RPBE//rev-vdW-DF2 gives the reaction Al(CH3CH(CH2)CH3)2(N(CH3)2)* → Al(CH3CH(CH2)CH3)2* + N(CH3)2* on Al-terminated Al3Ta(110) (remark: this method puts whole depositions too far uphill) a reaction energy (each species adsorbed separately) of -0.04 eV.